Ga<sub>0.6875</sub>Al<sub>0.3125</sub>Sb–InAs heterointerface, pseudomorphic on GaSb(001)
functional: HSE06 with spin–orbit coupling
electron barrier from the first layer into the second: -1.190 eV
hole barrier from the first layer into the second: 0.469 eV
computed first layer's gap: 0.984 eV
computed second layer's gap: 0.263 eV

In0.75Al0.25P/InAs0.25P0.75 on InP(001)
functional: HSE06 with spin–orbit coupling
electron barrier from the first layer into the second: -0.446 eV
hole barrier from the first layer into the second: -0.219 eV
computed first layer's gap: 1.759 eV
computed second layer's gap: 1.094 eV